DFT results

formula, symmetry, functional, electron band mass [mₑ]
MgSiO3, C2/m, RPBE, 0.45